An O atom (bonded to 1 In, 1 Ga and 2 Zn; 3.52 Å from the defect) at an O vacancy (charge 0; the missing O was bonded to 2 Ga and 2 Zn; nearest metals Ga at 1.3 Å, Zn at 1.8 Å, Zn at 2.0 Å, Ga at 2.4 Å and Ga at 3.2 Å) in amorphous In-Ga-Zn-O (In:Ga:Zn = 1:2:1) was studied in r2SCAN (remark: not checked against measurements; a learned potential made the glass; includes a lasting rearrangement of the glass; with the core hole its sign may differ), where its O 1s BE shift (initial state only) vs. mean O BE of the defect-free film equals -0.20 eV and its initial-state contribution to the O 1s binding energy shift, referenced to the same atom with no defect present equals -0.09 eV.
Al diffusion along the coincidence-site-lattice interface between Cu(111) and W(110) (10:8 surface unit cells, twist angle 5.3°, in-plane strain in W of -0.3% and -2.3%) was studied in RPBE (remark: the same calculation in r2SCAN missed its lab check; an idealized interface), where its activation energy for diffusion along [-101] (including any defect formation energy) equals 1.68 eV, its activation energy for diffusion along [1-21] (including any defect formation energy) equals 1.63 eV, its activation energy difference relative to bulk diffusion, along the easiest direction equals -0.01 eV and its Q_gb − Q_v + E_seg (minimum over directions, E_seg < 0 for segregation) equals -0.23 eV.
Within HSE06 on r²SCAN geometries, a Zn atom (bonded to 3 O; to 4 O without the defect; 1.55 Å from the defect) at an O vacancy (charge 0; the missing O was bonded to 2 Ga and 2 Zn; nearest metals Zn at 1.5 Å, Ga at 1.5 Å, Zn at 2.3 Å, Ga at 2.3 Å and Ga at 3.5 Å) in amorphous In-Ga-Zn-O (In:Ga:Zn = 1:3:2) (remark: such values missed their lab check; a learned potential made the glass; the sign means little, as η is near 1) is found to have a zinc-67 quadrupolar coupling C_Q of 19.9 MHz.
Within RPBE//r²SCAN+rVV10, the etch step *NH + HBr(g) → Br (held as an anion, near the surface but with no covalent bond to it) + *NH-H (HBr splitting its H-Br bond) on AlN(10-10), with one OH on each top Al and one H on each top N (0.93 nm² cell) (remark: not checked against measurements; other bonds change too; the surface is metastable, as it has a lower form) is found to have a product energy relative to the separated reactants of -0.23 eV.
A Cl atom (bonded to Ta, and to Rh of the surface; one of 2 alike) of intact adsorbed TaCl5 on bare Rh(111) surface (θ = 1.01 nm⁻²) was studied in RPBE ΔSCF on r²SCAN+rVV10 geometries (remark: not checked against measurements), where its ΔE_B(Cl 2p3/2) + Φ(adsorbate-free surface), relative to the average over 5 Cl bonded to Ta in gaseous TaCl5 equals -2.08 eV.
One impact of a neutral 5 eV Cl atom on Si(100)-(2×1) surface with all dimers doubly occupied by Cl (one per dimer atom) (normal incidence, b = 1.91 Å and 0.14 Å to Si atoms at 1.2 Å and 2.5 Å below the top respectively, T_s = 0 K, depth counted from the highest atom of the host, positive below) was studied in r²SCAN molecular dynamics (remark: one trajectory, not a mean), where its depth of the projectile at t = 299.7 fs equals 0.28 angstrom.
the reaction Ti(N(CH3)2)3(Cp)* → Ti(N(CH3)2)3* + (Cp)* on Si-terminated C54-TiSi2(111) precovered with 13.2 H per nm² (1.82 nm² cell) was studied in harmonic transition-state theory on optB88-vdW//rev-vdW-DF2 (remark: the same calculation in rev-vdW-DF2 missed its lab check on clean surfaces' barriers; the surface itself rearranges; the layer rearranges into a lower form than its reference; counts from the reactant's rearranged layer; the top may be too high, as its layer is in a higher form than the reactant's; the search may have missed a lower arrangement of the layer; may include a further rebuilding of the surface; may be too fast, as any rise to the separated fragments isn't counted), where its log10 of the rate constant of the forward reaction in s⁻¹ at 200 °C equals -5.4, its log10 of the rate constant of the forward reaction in s⁻¹ at 300 °C equals -2.1 and its log10 of the rate constant of the forward reaction in s⁻¹ at 400 °C equals 0.1.
The reaction W-O + H2S → W-SH + H-O of one molecule with one W-O bond in amorphous WO3 network (at one 1.7 Å bond picked for a low product, with the attacked W bonded to 4 O, and the leaving O to 1 W, in the product) was studied in r²SCAN+rVV10 (remark: a learned potential made the glass; its cells are open ones, with large voids; the attacked bond doesn't fully break), where its distance of the departing oxygen atom from the attacked tungsten atom equals 1.78 angstrom, its W–S distance (attacked atom to the molecule's S) equals 2.33 angstrom, its distance between the S of the molecule and the transferred H equals 3.43 angstrom and its interatomic distance between the departing O and the migrating H equals 1.07 angstrom.
Within DD-PBE0 on HSE06 geometries, a substitutional vanadium impurity at the Hf site in hafnon (HfO4Si) (charge 0, spin 1/2, about D2d symmetry, nucleus: O with 1 Si at 1.63 Å, 1 V at 2.05 Å and 1 Hf at 2.27 Å, 2.05 Å from the atom with the most spin, mean of 4 alike) (remark: the sign means little, as η is near 1) is found to have a ¹⁷O quadrupole coupling constant of -4.28 MHz.
A Zr atom (bonded to 7 O at 2.00 to 2.57 Å; 4.2 Å from the defect's centre; 2.9 Å into the amorphous ZrO2 from the interface) at interstitial H (charge -1; 3.1 Å into the amorphous ZrO2 from the interface) in a stack of amorphous ZrO2 film on amorphous SiO2 was studied in PBEsol ΔSCF on HSE06 geometries (remark: atoms' shifts narrowly missed their lab check; one small model of the interface), where its Zr 3d BE shift vs. the same atom without the defect equals -0.04 eV, its initial-state term of ΔE_B(Zr 3d) relative to the same atom in the defect-free model equals -0.04 eV and its screening part of the defect-induced Zr 3d core-level shift (same atom, with vs. without the defect) equals 0.00 eV.
The reaction O-SiH2(NHtBu)* + O → O-SiH(NHtBu)* + OH (hydrogen abstraction by a radical; following O-H* + SiH2(NHtBu)2 → O-SiH2(NHtBu)* + tBuNH2; the grafted Si is bonded to one O of the surface) on α-cristobalite SiO2(101) with a single-silanol surface concentration of 4.9 × 10¹⁴ cm⁻² (A_cell = 1.63 nm²) was studied in HSE06-D3(BJ)//r²SCAN+rVV10, where its computed thin-slab band gap including surface states before the reaction equals 6.12 eV, its vacuum-aligned highest occupied eigenvalue of the initial slab equals -7.12 eV, its pre-reaction slab LUMO (vs. vacuum) equals -1.00 eV, its computed thin-slab band gap including surface states after the reaction and removal of any gaseous product equals 2.91 eV, its highest occupied orbital energy E_HOMO of the reacted slab (vacuum level at zero, any gaseous product desorbed) equals -5.35 eV and its lowest unoccupied energy level of the product slab with respect to vacuum, without any gaseous by-product equals -2.44 eV.
a single Ru adatom on Cu(100) with W in a quarter of its top layer was studied in PBEsol (remark: a lower site may have been missed; the adatom is metastable, as it's lower once it enters or rearranges the surface; the adatom is partly embedded, or the surface buckles under it; probably depends on the cell's size; the added element's arrangement is assumed), where its energy change for site exchange with a surface atom equals 0.329 eV.